{"compound": "ordered W0.5Mo0.5PAs", "space_group": "Cm", "method": "DFT (r2SCAN)", "smallest first-neighbour distance of arsenic [Å]": 2.289, "distance from As to its farthest first-shell neighbor [Å]": 2.622}
{"compound": "InB5P3As3", "space_group": "Cm", "method": "DFT (r2SCAN)", "smallest first-neighbour distance of arsenic [Å]": 2.010, "distance from As to its farthest first-shell neighbor [Å]": 2.498}